Simulation summary

Crystal & System & Functional & Remark & Result \\
\hline
W (110), bare & dimethylbis(methylcyclopentadienyl)hafnium adsorbed, in-plane cell area 1.13 nm², pressure of the gas 10 Pa & transition-state theory on optB88-vdW//r2SCAN+rVV10 & not checked against measurements; crowded by its periodic images; the adsorbed molecule has a nearly broken bond & log₁₀ of the equilibrium fractional surface coverage of the undissociated molecule at 250 °C, reactions excluded 0.0 \\
gaseous HfPh(OMe)3⁺ & doublet, rearranged, cation of: trimethoxo(phenyl)hafnium & ωB97X-D3(BJ) & - & net atomic charge of hafnium in the Hirshfeld scheme 0.80 e; integrated spin density on the Hf atom (Hirshfeld partitioning) 0.01 \\